Computed values

DFT (PBE) gives Sc2GaAlO6 (R3, #146) (remark: doubtful: it includes the strain energy of another functional's geometry) a formation energy of -2.90 eV per atom. PBE+D3(BJ) gives an atomically thin sheet of BiVC2 (P3m1, #156) (1L) a mean distance to the nearest neighbour of 2.101 Å, a height between the outermost atoms of 8.630 Å and a lattice constant a of 3.463 Å.